DFT results

MgHg₂Se₃ in #44 was studied in HSE06 with spin-orbit coupling, where its overall share of the valence edge's spins on one axis in HSE06 equals 60 %, its spin splitting at the conduction edge in HSE06 equals 0.000 meV, its linear coefficient of the conduction edge's spin splitting in HSE06 equals 0.05 eV Å, its share of Rashba's pattern in the conduction edge's spins in HSE06 equals 13 %, its share of the conduction edge's spins on one axis in HSE06 equals 84 % and its overall share of the conduction edge's spins on one axis in HSE06 equals 84 %.